First-principles data

Compound	Case	Theory	Remark	Result
C on Si's site near the interface of nitrided SiO2 on 4H-SiC(11-20)	0.9 Å into the 4H-SiC from interface 1	HISS	one site in one model; the same calculation in HSE06 missed its lab check	transition level above valence band of 4H-SiC (+1/0) 0.33 eV; transition level above valence band of 4H-SiC (0/-1) 3.66 eV
interstitial C near the interface of Al2O3 on 4H-SiC(0001)	1.0 Å into the amorphous Al2O3 from interface 1, the Si face, (0001), of 4H-SiC against Al2O3, bonded to 1 O + 1 Si at charge +2, bonded to 1 Al + 1 H + 1 O + 1 Si at charge -2	HSE06	one site in one model; the glass itself may hold the carrier; includes a wider rearrangement of the stack; the defect moves or rebonds away from this site; not converged with the cell's size; this method missed its lab check	transition level above valence band of 4H-SiC (-1/-2) 2.77 eV; transition level below conduction band of 4H-SiC (-1/-2) 0.37 eV; transition level above valence band of amorphous Al2O3 (-1/-2) 4.48 eV; transition level below conduction band of amorphous Al2O3 (-1/-2) 0.96 eV